- Sr4Ir4TlCdSi2 (I4mm): HSE06 computed energy gap 0.00 eV
- Mn2Fe2InGa3 (Fmmm): SevenNet-l3i5 (machine-learned potential) (remark: not the ground state) arithmetic mean of the Voigt and Reuss shear moduli 38.27 GPa, Hill Young's modulus E_H 100.7 GPa, frequency of the highest optical mode at Γ in the computed cell 282.6 cm-1, isotropic Poisson ratio (VRH) 0.316, longitudinal acoustic velocity (polycrystalline average) 4.216 km/s, S-wave velocity of the polycrystalline material 2.185 km/s